DFT results

Crystal  System  Method  Remark  Result
diffusion of the Si vacancy along the coincidence interface of tetragonal MoSi2(110) with Ti-terminated TiN(111)  matched at 4:9 surface cells, rotated by 0.1°, TiN strained by 0.9% and 0.6%  RPBE  the same calculation in r2SCAN missed its lab check; an idealized interface  migration barrier (along [-111]) 1.57 eV; migration barrier (in the plane, perpendicular to [-111]) 1.57 eV; migration barrier in the easiest direction minus the bulk's 1.04 eV; migration barrier in the easiest direction minus the bulk's, plus the segregation energy -0.28 eV
gas-phase dissociative electron attachment e⁻ + Si(OH)2(OMe) → Si(OH)(OMe) + OH⁻  -  PBE0-D3(BJ)//ωB97X-D3(BJ)  not checked against measurements  thermochemical threshold energy at 0 K 1.84 eV
gaseous MoSF3⁺  singlet, cation of: trifluorosulfidomolybdenum  ωB97X-D3(BJ)  -  zero-point energy 0.261 eV; lowest harmonic wavenumber 187 cm-1; highest harmonic wavenumber 816 cm-1
an isolated pair of neutral Cs and Tl atoms  lowest electronic state found, the interaction energy over the bare nuclei's repulsion  scalar-relativistic r2SCAN  not checked against measurements  screening function (0.9 Å apart) 0.00844; screening function (1 Å apart) 0.00597; screening function (1.1 Å apart) 0.00425
Si-doped InP (F-43m, 3.1×10²⁰ cm⁻³, 1.56% of P sites substituted)  periodic array of neutral dopants, at the undoped r2SCAN+rVV10 lattice, no spin-orbit coupling  LAK on r2SCAN geometries  not checked against measurements  Fermi level below the valence band edge (undoped host with as many holes in jellium) 0.105 eV
reactant complex of the gas-phase oxidative addition Ru(chd)(CO)2 + HI → RuH(chd)I(CO)2  singlet; chd: 1,3-cyclohexadiene  ωB97M-V//ωB97X-D3(BJ)  not checked against measurements  enthalpy at 298 K relative to the separated reactants -65.1 kJ/mol
gas-phase reaction C6H5NH2 + cyclo[OSiH2OSiH2OSiH2OSiH2] → C6H5NHSiH2OSiH2OSiH2OSiH2OH  second reactant: a molecular model of a siloxane ring of four Si; surface modeled: silica  r2SCAN-D4//ωB97X-D3(BJ)  not checked against measurements  reaction enthalpy at 298 K 21.3 kJ/mol
Zr-doped ZnO (P63mc, 6.25% of Zn sites substituted, 2.6×10²¹ cm⁻³)  periodic array of neutral dopants, at the undoped r2SCAN lattice, no spin-orbit coupling  LAK on r2SCAN geometries  the same calculation in HSE06 missed its lab check  calculated change in the band gap (undoped host with as many electrons in jellium) -0.065 eV; rise of the absorption edge (undoped host with as many electrons in jellium) 2.681 eV; optical effective mass (undoped host with as many electrons in jellium) 0.695 m_e; unscreened plasma energy (undoped host with as many electrons in jellium) 3.24 eV